Relaxed structures from a DFT study of these cases:
- interstitial F in ZrC (Fm-3m)
- a neutral C vacancy in ZrC (Fm-3m)
- F trapped at a vacancy of C in ZrC (Fm-3m)
- a neutral Zr vacancy in ZrC (Fm-3m); reconstructed, with host C displaced off the lattice sites
- F trapped at a vacancy of Zr in ZrC (Fm-3m)
- F migration by the interstitial mechanism in ZrC (Fm-3m); at rest F takes a site of C and pushes that atom out

They can include metastable forms, forms that only their symmetry keeps from distorting, and reference structures, such as a clean host or a free molecule. Many lattices were held, and may come from another functional. Learned potentials proposed many of the starting structures, and made any amorphous part.

A supercell (64 C, 1 F and 64 Zr atoms), relaxed in r2SCAN:
129
Lattice="0 9.4237 9.4237 9.4237 0 9.4237 9.4237 9.4237 0" pbc="T T T"
F 2.172 2.171 2.156
C 4.81 4.809 2.279
C 7.088 7.087 2.35
C 9.424 9.422 2.349
C 3.489 3.488 3.97
Zr 7.098 2.388 4.708
C 4.497 2.556 4.651
C 2.557 4.495 4.651
C 7.124 4.734 4.726
Zr 2.39 7.097 4.708
C 4.736 7.123 4.726
Zr 7.109 7.107 4.724
C 9.429 7.059 4.714
C 7.06 9.428 4.714
Zr 9.381 9.38 4.716
C 11.757 9.378 4.707
Zr 14.095 9.402 4.696
C 9.379 11.756 4.707
Zr 9.404 14.094 4.696
Zr 4.9 4.899 4.815
Zr 11.581 11.58 4.956
Zr 7.053 0.009 7.047
Zr 0.01 7.052 7.047
C 7.051 2.36 7.057
C 4.736 4.735 7.089
Zr 7.104 4.725 7.108
C 9.431 4.704 7.071
C 2.361 7.049 7.057
Zr 4.727 7.103 7.108
C 7.08 7.078 7.088
Zr 9.425 7.061 7.086
C 11.781 7.055 7.077
C 4.705 9.43 7.071
Zr 7.062 9.424 7.086
C 9.408 9.407 7.09
Zr 11.765 9.371 7.127
C 14.125 9.441 7.053
C 7.056 11.78 7.077
Zr 9.372 11.764 7.127
C 11.752 11.751 7.106
Zr 14.13 11.791 7.106
C 9.442 14.124 7.053
Zr 11.792 14.129 7.106
C 9.424 2.344 9.427
C 7.073 4.711 9.433
Zr 9.437 4.699 9.437
C 11.784 4.686 9.442
C 4.712 7.072 9.433
Zr 7.073 7.072 9.44
C 9.429 7.06 9.438
Zr 11.784 7.069 9.419
C 14.141 7.083 9.406
C 2.345 9.423 9.427
Zr 4.7 9.436 9.437
C 7.061 9.427 9.438
Zr 9.414 9.413 9.443
C 11.775 9.408 9.436
Zr 14.136 9.42 9.424
C 16.486 9.424 9.413
C 4.687 11.782 9.443
Zr 7.071 11.783 9.419
C 9.409 11.774 9.436
C 14.129 11.784 9.413
Zr 16.477 11.777 9.412
C 7.084 14.14 9.407
Zr 9.421 14.135 9.424
C 11.786 14.127 9.413
Zr 14.14 14.138 9.436
C 9.425 16.485 9.413
Zr 11.778 16.475 9.412
Zr 11.775 11.774 9.451
C 9.466 4.675 11.78
Zr 11.847 4.798 11.751
C 11.797 7.028 11.787
C 7.071 7.069 11.785
Zr 9.427 7.062 11.789
Zr 14.166 7.089 11.768
Zr 7.063 9.426 11.789
C 9.417 9.415 11.785
Zr 11.78 9.424 11.781
C 14.136 9.439 11.773
Zr 16.473 9.41 11.769
C 4.676 9.465 11.78
Zr 18.704 11.748 11.765
Zr 4.799 11.846 11.751
C 7.029 11.796 11.787
Zr 9.426 11.779 11.781
C 11.774 11.773 11.784
Zr 14.121 11.777 11.779
C 16.497 11.78 11.773
C 9.44 14.135 11.773
Zr 11.778 14.12 11.779
C 14.146 14.145 11.78
Zr 16.479 14.138 11.779
Zr 7.09 14.165 11.768
Zr 9.412 16.472 11.769
C 11.781 16.495 11.773
Zr 14.139 16.478 11.779
Zr 11.749 18.703 11.765
C 9.449 7.041 14.13
Zr 7.067 7.066 14.131
C 7.042 9.447 14.13
Zr 9.419 9.418 14.132
C 11.776 9.396 14.135
Zr 14.138 9.439 14.137
C 9.397 11.775 14.135
Zr 11.776 11.774 14.122
C 14.129 11.787 14.139
Zr 16.459 11.774 14.142
Zr 9.44 14.137 14.137
C 11.788 14.127 14.139
Zr 14.136 14.135 14.134
C 16.516 14.135 14.131
Zr 11.775 16.458 14.142
C 14.136 16.515 14.131
C 9.418 9.417 16.479
Zr 11.775 9.411 16.475
Zr 9.412 11.774 16.475
C 11.773 11.772 16.497
Zr 14.137 11.781 16.474
Zr 11.783 14.136 16.474
C 14.141 14.14 16.478
Zr 16.49 14.139 16.489
Zr 14.14 16.489 16.489
C 16.493 16.492 16.481
Zr 11.765 11.763 18.703
Zr 14.146 14.145 18.834
Zr 16.5 16.499 18.825
Zr 18.836 18.835 18.827

A supercell (64 C, 1 F and 64 Zr atoms), relaxed in r2SCAN:
129
Lattice="0 9.4237 9.4237 9.4237 0 9.4237 9.4237 9.4237 0" pbc="T T T"
F 2.205 2.36 2.205
C 4.714 4.7 2.329
Zr 4.721 7.073 2.354
C 7.069 7.064 2.354
C 9.438 9.438 2.355
C 4.053 2.378 4.052
C 2.33 4.7 4.714
C 7.072 4.707 4.71
Zr 4.709 4.753 4.709
Zr 2.354 7.073 4.721
C 4.712 7.051 4.712
Zr 7.069 7.062 4.715
C 9.421 7.066 4.713
Zr 11.775 7.06 4.718
Zr 4.71 9.415 4.709
C 7.06 9.416 4.71
Zr 9.395 9.402 4.711
C 11.757 9.436 4.714
C 9.369 11.78 4.686
Zr 11.541 11.777 4.922
C 4.955 2.352 4.957
C 7.093 2.354 7.093
C 4.71 4.707 7.072
Zr 7.081 4.716 7.081
C 9.427 4.714 7.069
C 2.354 7.064 7.069
Zr 4.715 7.062 7.069
C 7.066 7.06 7.066
Zr 9.423 7.065 7.071
C 11.778 7.069 7.068
Zr 14.136 7.073 7.065
C 4.71 9.416 7.059
Zr 7.066 9.412 7.066
C 9.414 9.417 7.075
Zr 11.772 9.41 7.094
C 14.135 9.426 7.074
C 7.062 11.778 7.062
Zr 9.379 11.779 7.115
C 11.77 11.778 7.08
C 9.413 14.14 7.074
Zr 11.772 14.149 7.093
Zr 14.165 11.781 7.21
C 9.44 2.356 9.44
C 7.069 4.714 9.427
Zr 9.429 4.71 9.429
C 11.778 4.697 9.436
C 4.713 7.066 9.421
Zr 7.071 7.065 9.423
C 9.427 7.066 9.426
Zr 11.779 7.074 9.417
C 14.137 7.069 9.421
Zr 0.002 9.422 9.425
C 2.356 9.438 9.438
Zr 4.711 9.402 9.394
C 7.075 9.417 9.414
Zr 9.425 9.413 9.425
C 11.78 9.415 9.431
Zr 14.135 9.411 9.438
C 16.493 9.42 9.428
C 4.686 11.78 9.368
Zr 7.116 11.779 9.379
C 9.423 11.779 9.423
C 14.141 11.778 9.442
Zr 16.493 11.778 9.433
C 7.074 14.14 9.412
Zr 9.424 14.144 9.424
C 11.78 14.141 9.431
Zr 14.136 14.147 9.439
C 9.426 16.492 9.426
Zr 11.776 16.482 9.414
Zr 11.772 11.78 9.457
Zr 4.922 11.777 11.54
C 9.436 4.697 11.778
Zr 11.78 4.817 11.779
C 11.781 7.029 11.781
Zr 4.719 7.06 11.775
C 7.068 7.069 11.777
Zr 9.418 7.074 11.779
C 4.714 9.436 11.756
Zr 7.094 9.41 11.771
C 9.431 9.415 11.78
Zr 11.781 9.426 11.781
C 14.137 9.414 11.78
Zr 16.473 9.407 11.78
C 7.08 11.778 11.77
Zr 9.457 11.78 11.772
C 11.781 11.779 11.781
Zr 14.126 11.778 11.793
C 16.496 11.779 11.776
Zr 18.701 11.775 11.777
Zr 7.093 14.149 11.772
C 9.431 14.141 11.78
Zr 11.779 14.132 11.779
C 14.138 14.145 11.78
Zr 16.474 14.148 11.781
Zr 9.414 16.482 11.776
C 11.781 16.527 11.781
Zr 11.772 18.738 11.772
Zr 7.066 7.073 14.136
C 9.421 7.069 14.137
C 7.074 9.426 14.135
Zr 9.438 9.411 14.135
C 11.78 9.414 14.137
C 9.441 11.778 14.141
Zr 11.794 11.778 14.126
C 14.127 11.779 14.127
Zr 16.458 11.777 14.145
Zr 9.439 14.147 14.135
C 11.781 14.145 14.138
Zr 14.132 14.141 14.132
C 16.483 14.142 14.133
Zr 18.818 14.153 14.136
C 14.136 16.509 14.136
Zr 14.125 18.808 14.125
Zr 7.21 11.781 14.165
C 9.428 9.42 16.493
Zr 11.78 9.407 16.473
Zr 9.434 11.778 16.493
C 11.776 11.779 16.496
Zr 14.145 11.777 16.458
Zr 11.781 14.148 16.474
C 14.133 14.142 16.482
Zr 16.488 14.146 16.488
C 16.489 16.496 16.489
Zr 18.844 16.493 16.493
Zr 16.501 18.843 16.501
Zr 11.777 11.775 18.701
Zr 14.136 14.153 18.818
Zr 16.493 16.492 18.844

A supercell (64 C, 1 F and 64 Zr atoms), relaxed in r2SCAN:
129
Lattice="0 9.4237 9.4237 9.4237 0 9.4237 9.4237 9.4237 0" pbc="T T T"
Zr 11.474 9.224 2.347
F 2.241 2.458 2.356
C 4.699 4.712 2.355
Zr 9.352 7 2.355
C 7.058 7.059 2.357
C 9.325 9.44 2.36
C 4.711 2.36 4.694
Zr 0.007 4.705 4.713
C 2.358 4.689 4.696
Zr 4.715 4.72 4.724
C 7.072 4.71 4.718
Zr 9.426 4.707 4.723
Zr 11.767 7.047 4.722
Zr 2.364 7.077 4.73
C 4.713 7.068 4.72
Zr 7.061 7.062 4.724
C 9.408 7.055 4.719
Zr 4.711 9.423 4.72
C 7.055 9.423 4.722
Zr 9.384 9.421 4.735
C 11.741 9.423 4.707
C 9.433 11.779 4.698
Zr 14.138 9.433 4.76
Zr 11.776 11.779 4.827
C 11.784 11.777 7.034
Zr 4.724 2.361 7.08
C 7.071 2.356 7.067
Zr 9.417 2.356 7.06
Zr 2.359 4.718 7.079
C 4.714 4.712 7.072
Zr 7.072 4.713 7.073
C 9.427 4.707 7.07
C 2.358 7.063 7.072
Zr 4.715 7.063 7.071
C 7.068 7.065 7.075
Zr 9.425 7.061 7.069
C 11.782 7.064 7.065
Zr 2.354 9.41 7.062
C 4.715 9.423 7.087
Zr 7.069 9.419 7.073
C 9.425 9.42 7.069
Zr 11.781 9.413 7.073
C 14.138 9.421 7.051
C 7.07 11.779 7.07
Zr 9.419 11.781 7.076
Zr 7.069 14.134 7.066
C 9.427 14.131 7.067
Zr 9.423 16.482 7.067
C 9.434 2.355 9.44
Zr 4.714 4.708 9.417
C 7.069 4.712 9.422
Zr 9.43 4.706 9.424
C 11.783 4.69 9.44
Zr 14.136 4.718 9.418
C 4.711 7.078 9.439
Zr 7.086 7.061 9.419
C 9.438 7.061 9.42
Zr 11.787 7.076 9.41
C 14.136 7.067 9.417
C 2.319 9.423 9.431
Zr 4.709 9.43 9.378
C 7.099 9.42 9.417
Zr 9.457 9.421 9.406
C 11.791 9.418 9.412
Zr 14.135 9.423 9.417
C 16.478 9.423 9.417
Zr 18.805 9.418 9.396
C 4.711 11.784 9.442
Zr 7.101 11.779 9.408
C 9.437 11.777 9.415
Zr 11.788 11.781 9.428
C 14.138 11.783 9.418
Zr 16.472 11.782 9.41
C 7.072 14.134 9.418
Zr 9.424 14.129 9.414
C 11.782 14.132 9.42
C 9.408 16.479 9.419
Zr 11.766 16.468 9.411
Zr 7.065 4.718 11.78
C 9.446 4.691 11.781
Zr 11.779 4.841 11.784
C 7.114 7.044 11.78
C 11.796 7.046 11.78
Zr 9.446 7.061 11.781
Zr 14.14 7.085 11.782
C 5.185 9.334 11.78
Zr 7.293 9.389 11.782
C 9.52 9.42 11.78
Zr 11.805 9.431 11.781
C 14.137 9.425 11.781
Zr 16.441 9.418 11.779
C 4.03 9.853 11.785
C 7.095 11.791 11.78
Zr 9.465 11.781 11.782
C 11.797 11.788 11.78
Zr 14.126 11.779 11.779
C 16.493 11.784 11.78
Zr 18.693 11.786 11.778
Zr 4.912 11.91 11.786
Zr 7.095 14.149 11.782
C 9.427 14.135 11.781
Zr 11.773 14.108 11.779
C 14.145 14.156 11.781
Zr 14.153 16.409 11.779
C 11.757 16.499 11.78
Zr 7.085 7.06 14.142
C 9.437 7.061 14.141
C 7.098 9.419 14.145
C 11.792 9.419 14.147
C 9.438 11.778 14.144
Zr 11.787 11.78 14.133
C 14.14 11.783 14.145
Zr 16.472 11.782 14.15
C 11.782 14.133 14.142
Zr 14.137 14.131 14.144
C 16.492 14.135 14.138
C 14.134 16.501 14.122
Zr 9.456 9.42 14.156
Zr 7.103 11.78 14.156
Zr 7.069 9.418 16.487
C 9.425 9.42 16.493
C 11.784 11.777 16.526
Zr 14.145 11.782 16.482
Zr 11.782 14.141 16.483
C 14.137 14.135 16.488
Zr 14.138 16.487 16.49
C 16.491 16.488 16.486
Zr 11.77 11.774 18.734
Zr 16.483 16.483 18.837

A supercell (63 C, 1 F and 64 Zr atoms), relaxed in r2SCAN:
128
Lattice="0 9.4237 9.4237 9.4237 0 9.4237 9.4237 9.4237 0" pbc="T T T"
Zr 0.001 0 0.001
Zr 4.708 4.707 0.003
F 2.357 2.356 2.355
C 4.693 4.692 2.355
Zr 4.723 7.081 2.357
C 7.068 7.067 2.356
C 9.442 9.442 2.357
Zr 4.708 0.003 4.708
C 4.693 2.355 4.693
Zr 0.003 4.707 4.708
C 2.355 4.692 4.693
Zr 4.711 4.71 4.711
C 7.068 4.71 4.711
Zr 9.423 4.712 4.713
Zr 2.357 7.081 4.723
C 4.711 7.068 4.711
Zr 7.069 7.068 4.715
C 9.423 7.066 4.712
Zr 4.713 9.422 4.713
C 7.067 9.423 4.712
Zr 9.427 9.427 4.708
C 11.779 9.44 4.694
C 9.441 11.779 4.694
Zr 11.782 11.782 4.846
C 11.779 11.778 7.046
C 7.068 2.355 7.068
C 4.711 4.71 7.069
Zr 7.069 4.714 7.069
C 9.423 4.712 7.067
C 2.356 7.067 7.068
Zr 4.714 7.068 7.069
C 7.068 7.067 7.068
Zr 9.422 7.067 7.068
C 11.779 7.067 7.068
C 4.712 9.423 7.067
Zr 7.068 9.422 7.068
C 9.424 9.424 7.069
Zr 11.78 9.414 7.081
C 14.135 9.422 7.069
C 7.068 11.779 7.068
Zr 9.415 11.78 7.082
Zr 14.147 11.78 7.082
Zr 7.067 14.136 7.067
C 9.423 14.135 7.069
Zr 11.78 14.146 7.082
C 9.442 2.356 9.443
Zr 4.713 4.712 9.423
C 7.067 4.712 9.424
Zr 9.427 4.708 9.428
C 11.78 4.693 9.441
C 4.712 7.066 9.424
Zr 7.068 7.067 9.422
C 9.424 7.068 9.425
Zr 11.78 7.081 9.415
C 14.136 7.068 9.423
C 2.356 9.442 9.443
Zr 4.708 9.427 9.428
C 7.069 9.424 9.425
Zr 9.423 9.423 9.423
C 11.779 9.42 9.421
Zr 14.136 9.422 9.422
C 16.491 9.424 9.424
C 4.694 11.779 9.441
Zr 7.081 11.78 9.415
C 9.421 11.779 9.421
Zr 11.78 11.78 9.434
C 14.137 11.779 9.422
Zr 16.477 11.778 9.412
C 7.068 14.135 9.423
Zr 9.422 14.135 9.422
C 11.779 14.136 9.422
C 9.424 16.49 9.424
Zr 11.778 16.476 9.412
C 9.441 4.693 11.78
Zr 11.782 4.845 11.783
C 11.779 7.045 11.779
C 7.068 7.067 11.78
Zr 9.415 7.081 11.78
C 4.694 9.44 11.78
Zr 7.081 9.414 11.78
C 9.421 9.42 11.78
Zr 11.78 9.434 11.781
C 14.137 9.421 11.78
Zr 16.477 9.412 11.779
Zr 4.846 11.782 11.783
C 7.046 11.778 11.779
Zr 9.434 11.78 11.781
C 11.779 11.779 11.78
Zr 14.125 11.778 11.778
C 16.513 11.779 11.78
Zr 18.713 11.776 11.777
Zr 7.082 14.146 11.781
C 9.422 14.137 11.78
Zr 11.778 14.124 11.778
C 14.138 14.137 11.78
Zr 16.478 14.143 11.779
Zr 9.412 16.476 11.779
C 11.78 16.512 11.78
Zr 14.144 16.477 11.779
Zr 11.777 18.712 11.777
C 9.423 7.068 14.136
C 7.068 9.422 14.136
Zr 9.422 9.422 14.136
C 11.779 9.421 14.137
Zr 7.082 11.78 14.147
C 9.422 11.779 14.137
Zr 11.778 11.778 14.125
C 14.138 11.779 14.138
Zr 16.477 11.778 14.144
C 11.78 14.137 14.138
Zr 14.136 14.135 14.136
C 16.49 14.134 14.135
Zr 11.779 16.477 14.144
C 14.134 16.489 14.135
Zr 16.491 16.49 14.137
C 9.424 9.424 16.491
Zr 11.778 9.412 16.477
Zr 9.412 11.778 16.477
C 11.78 11.779 16.513
Zr 14.144 11.778 16.478
Zr 11.779 14.143 16.478
C 14.134 14.134 16.49
Zr 14.136 16.49 16.491
C 16.491 16.49 16.491
Zr 18.844 16.489 16.49
Zr 16.49 18.844 16.49
Zr 11.777 11.776 18.713
Zr 16.49 16.489 18.844

A supercell (64 C, 1 F and 63 Zr atoms), relaxed in r2SCAN:
128
Lattice="0 9.4237 9.4237 9.4237 0 9.4237 9.4237 9.4237 0" pbc="T T T"
Zr 2.511 2.512 0.004
Zr 4.711 4.712 -0.001
C 0.896 0.897 0.056
C 8.526 8.527 0.06
C 2.365 2.366 2.37
Zr 4.737 2.373 2.377
Zr 2.372 4.738 2.377
C 4.712 4.712 2.37
Zr 7.051 4.687 2.376
Zr 4.686 7.052 2.376
C 7.058 7.059 2.368
Zr 4.708 0 4.71
C 4.721 2.357 4.722
Zr 7.07 2.353 4.717
Zr -0.001 4.709 4.71
C 2.356 4.722 4.723
Zr 4.711 4.712 4.729
C 7.066 4.703 4.722
Zr 9.423 4.716 4.71
C 4.702 7.067 4.722
Zr 7.064 7.065 4.722
C 9.418 7.07 4.698
Zr 11.768 7.08 4.703
Zr 4.715 9.424 4.71
C 7.069 9.419 4.698
C 11.777 9.429 4.697
Zr 7.079 11.769 4.703
C 9.428 11.778 4.697
Zr 11.782 11.783 4.722
Zr 9.422 9.423 4.815
Zr 9.448 2.461 7.023
Zr 2.46 9.449 7.023
C 9.424 9.425 7.038
Zr 16.387 9.398 7.023
Zr 9.397 16.388 7.023
C 7.115 2.308 7.092
C 4.711 4.712 7.079
Zr 7.064 4.717 7.076
C 9.428 4.674 7.076
C 2.307 7.116 7.092
Zr 4.716 7.065 7.076
C 7.058 7.059 7.074
Zr 9.419 7.071 7.071
C 11.774 7.071 7.058
C 4.673 9.429 7.076
Zr 7.07 9.42 7.071
Zr 11.775 9.429 7.073
C 14.172 9.419 7.074
C 7.07 11.775 7.058
Zr 9.428 11.776 7.073
C 11.788 11.789 7.076
Zr 14.131 11.782 7.076
Zr 11.782 14.132 7.076
C 9.418 14.173 7.074
C 9.538 2.001 9.432
Zr 4.711 4.712 9.425
C 7.094 4.669 9.424
C 11.779 4.737 9.422
Zr 9.439 4.794 9.419
Zr 16.334 6.912 9.421
C 9.419 7.042 9.424
C 4.668 7.095 9.424
Zr 7.062 7.063 9.423
Zr 11.768 7.079 9.424
C 14.11 7.068 9.422
C 16.846 9.309 9.431
Zr 4.793 9.44 9.419
C 7.041 9.42 9.424
Zr 9.423 9.424 9.42
C 11.805 9.428 9.424
Zr 14.053 9.408 9.423
C 2 9.539 9.432
C 4.736 11.78 9.422
Zr 7.078 11.769 9.424
C 9.428 11.806 9.424
Zr 11.784 11.784 9.424
C 14.177 11.753 9.424
Zr 16.486 11.785 9.429
C 7.067 14.11 9.422
Zr 9.407 14.054 9.423
C 11.752 14.178 9.424
Zr 11.784 16.487 9.429
C 9.308 16.846 9.431
C 16.539 11.732 11.75
C 11.731 16.54 11.749
Zr 9.454 2.448 11.816
Zr 7.063 4.714 11.771
C 9.43 4.663 11.779
Zr 4.713 7.064 11.771
C 7.061 7.062 11.771
Zr 9.418 7.074 11.768
C 11.772 7.076 11.787
C 4.662 9.431 11.779
Zr 7.073 9.419 11.768
C 9.422 9.424 11.787
Zr 11.774 9.427 11.771
C 14.184 9.418 11.777
Zr 16.401 9.393 11.816
Zr 2.447 9.455 11.816
C 7.075 11.773 11.787
Zr 9.427 11.775 11.771
C 11.785 11.786 11.772
Zr 14.133 11.784 11.772
Zr 11.783 14.133 11.772
C 14.135 14.136 11.769
C 9.417 14.185 11.777
Zr 9.392 16.401 11.815
Zr 9.424 9.425 14.008
Zr 11.776 7.071 14.14
Zr 11.788 11.789 14.122
C 14.141 11.781 14.124
C 11.78 14.142 14.124
Zr 14.135 14.136 14.12
C 16.491 14.129 14.124
C 14.128 16.492 14.124
Zr 16.48 16.481 14.121
C 9.419 7.079 14.162
C 7.078 9.42 14.162
C 11.767 9.429 14.162
C 9.428 11.768 14.162
F 9.421 9.422 16.348
C 11.776 11.777 16.479
Zr 14.163 11.794 16.471
C 14.134 14.135 16.477
Zr 16.477 14.107 16.47
Zr 11.793 14.164 16.471
Zr 14.106 16.478 16.47
C 16.493 16.494 16.478
